First-principles data

Within r2SCAN meta-GGA, Ba6Co2ON6 in R-3 is found to have a number of electrons in occupied 5p states per Ba atom of 5.9, a Ba 5p-band center vs. E$_{F}$ (occupied states) of -13.44 eV, a number of electrons in occupied 3d states per Co atom of 7.1, a Co 3d-band center vs. E$_{F}$ (occupied states) of -4.28 eV, a number of electrons in occupied 2p states per O atom of 5.3 and an O 2p-band center vs. E$_{F}$ (occupied states) of -3.52 eV.

Within r2SCAN meta-GGA, PdBaGe$_{2}$ in No. 63 is found to have a number of electrons in occupied 4p states per Ge atom of 3.0 and a Ge 4p-band center vs. E$_{F}$ (occupied states) of -2.48 eV.

Within r2SCAN meta-GGA, FeBiOTe$_{2}$ in No. 1 is found to have a density of states at the Fermi level of 0.30 per eV per atom.

Within r2SCAN meta-GGA, RbBeScO3 in P21/m is found to have a valence-band separation E$_{v1}$ − E$_{v2}$ of 0.02 eV.

perovskite CrEuO$_{3}$ was studied in r2SCAN+U, where its Eu 5d PDOS at E$_{F}$ (states/eV/Eu atom) equals 0.027, its Eu 4f PDOS at E$_{F}$ (states/eV/Eu atom) equals 1.16, its Cr 3d PDOS at E$_{F}$ (states/eV/Cr atom) equals 0.39 and its O 2p PDOS at E$_{F}$ (states/eV/O atom) equals 0.14.

Within r2SCAN meta-GGA, Zn$_{3}$FeTi$_{8}$ in No. 123 is found to have an imaginary part of the interband dielectric function at 0.5 eV of 35, an imaginary part of the interband dielectric function at 0.75 eV of 27, an imaginary part of the interband dielectric function at 1 eV of 31, an imaginary part of the interband dielectric function at 1.25 eV of 26, an imaginary part of the interband dielectric function at 1.5 eV of 30 and an imaginary part of the interband dielectric function at 2 eV of 29.

Ga$_{2}$Co$_{3}$V$_{3}$ in No. 160 was studied in r2SCAN meta-GGA, where its number of electrons in occupied 4p states per Ga atom equals 2.8 and its Ga 4p-band center vs. E$_{F}$ (occupied states) equals -3.85 eV.

Al$_{3}$Ni$_{12}$As in No. 123 was studied in r2SCAN meta-GGA, where its number of electrons in occupied 4p states per As atom equals 3.7 and its As 4p-band center vs. E$_{F}$ (occupied states) equals -5.78 eV.

Within r2SCAN meta-GGA, GaCu$_{3}$Ni$_{2}$ in No. 63 is found to have a reflectance at 450 nm of 55 %, a reflectance at 550 nm of 59 %, a reflectance at 633 nm of 63 % and a reflectance at 650 nm of 63 %.

Within HSE06 hybrid DFT, C$_{14}$H$_{18}$O$_{6}$ in No. 2 is found to have a calculated minimum direct energy gap of 4.27 eV and a calculated band gap in the presence of spin-orbit coupling of 4.25 eV.

InTl$_{3}$Cs$_{2}$Br$_{6}$ in No. 12 was studied in r2SCAN + SOC, where its hole-band spin splitting equals 0.00 meV, its valence-band spin-splitting strength α$_{v}$ equals 0.00 eV Å, its conduction-electron spin splitting equals 0.00 meV and its coefficient α of the linear-in-k spin splitting in the conduction band equals 0.00 eV Å.

CrAgO$_{4}$ in No. 12 was studied in r2SCAN+rVV10 shifted to the HSE06 gap, where its refractive index at 589 nm for light polarized along b equals 3.90, its real part of the refractive index at 589 nm with the electric field 29° off the a axis equals 2.42 and its refractive index (589 nm, 55° from c) equals 2.91.

Within r2SCAN+rVV10, C$_{6}$H$_{6}$FeN$_{3}$O$_{2}$S in No. 2 is found to have a number of electrons in occupied 2p states per N atom of 3.1, an occupied N 2p band centre relative to the VBM of -5.50 eV, a number of electrons in occupied 1s states per H atom of 0.7, an occupied H 1s band centre relative to the VBM of -5.44 eV, a number of electrons in occupied 3p states per S atom of 4.2 and an occupied S 3p band centre relative to the VBM of -3.57 eV.

Within r2SCAN meta-GGA, TiScLa$_{2}$S$_{6}$ in No. 14 is found to have a modulus of rigidity of 37.0 GPa, a tensile modulus of 96.3 GPa, a transverse contraction ratio of 0.30, a density of 4.22 g/cm³, a bulk modulus of elasticity of 79.6 GPa and a universal elastic anisotropy (A$_{U}$) of 0.36.

Al$_{2}$CuPt in No. 225 was studied in r2SCAN meta-GGA, where its imaginary part of the interband dielectric function at 3 eV equals 13 and its imaginary part of the interband dielectric function at 5 eV equals 6.8.

BaPt2Al in Pmmn was studied in r2SCAN meta-GGA, where its Drude plasma energy ħΩ_p equals 4.34 eV, its root-mean-square Fermi velocity equals 6.92 ×10⁵ m/s, its λ × ρ$_{0}$ equals 19.4 ×10⁻¹⁶ Ω m², its ħω_p,min equals 1.61 eV, its largest intraband plasma frequency equals 5.29 eV and its ρ$_{0λ}$ along the best axis equals 12.6 ×10⁻¹⁶ Ω m².

Within r2SCAN meta-GGA, Y2Al3 in Immm is found to have a spontaneous magnetization of 0.096 T and a DOS spin polarization at E$_{F}$ of -1 %.

Within r2SCAN meta-GGA, Na3Sb3O6(AsO4)2 in P21/c is found to have a number of electrons in occupied 5s states per Sb atom of 0.7, an occupied Sb 5s band centre relative to the VBM of -8.28 eV, a number of electrons in occupied 5p states per Sb atom of 1.1, an occupied Sb 5p band centre relative to the VBM of -4.81 eV, a number of electrons in occupied 4s states per As atom of 0.5 and an occupied As 4s band centre relative to the VBM of -8.61 eV.

AuAgO$_{2}$ in No. 98 was studied in r2SCAN meta-GGA, where its calculated energy gap equals 0.00 eV.

NbLaCa$_{2}$O$_{6}$ in No. 146 was studied in r2SCAN meta-GGA, where its absolute value of the nuclear quadrupole coupling constant of niobium equals 23.3 MHz and its highest ν$_{NQR}$(Nb) equals 3.89 MHz.

Within r2SCAN meta-GGA, InRuCo$_{2}$N in No. 123 is found to have a Co 3d PDOS at E$_{F}$ (states/eV/Co atom) of 0.53, a Ru 4d PDOS at E$_{F}$ (states/eV/Ru atom) of 0.47, an In 5s PDOS at E$_{F}$ (states/eV/In atom) of 0.027, an In 5p PDOS at E$_{F}$ (states/eV/In atom) of 0.085 and a N 2p PDOS at E$_{F}$ (states/eV/N atom) of 0.14.

Within r2SCAN meta-GGA, ordered AuGa$_{0.5}$Al$_{1.5}$ in No. 115 is found to have a L* (CIELAB colour) of 65, an a* of 28, a CIE 1976 b* coordinate of -13 and a CIELAB chroma of 31.

UBi$_{6}$O$_{12}$ in No. 148 was studied in r2SCAN shifted to the HSE06 gap, where its long-wavelength index of refraction equals 2.24, its high-frequency dielectric constant equals 5.01, its optical constant n at 589 nm equals 2.31, its long-wavelength birefringence equals 0.028, its birefringence value (Δn) at λ = 589 nm equals 0.031 and its Abbe value equals 24.

MOF-76 (C$_{9}$H$_{3}$DyO$_{6}$) was studied in r2SCAN+rVV10, where its valence-band separation E$_{v1}$ − E$_{v2}$ equals 0.00 eV.